Simulation summary

hybrid DFT (HSE06) predicts that K4Na2PBi (#187) has a mean atomic volume of 35 Å^3/atom.
PBEsol+DMFT gives NbWS4 (#187) a maximum dynamically screened moment of a d shell in the paramagnetic state of 0.218 μ_B, a largest instantaneous d-electron local moment of 1.689 μ_B and a quasiparticle mass enhancement of 1.137.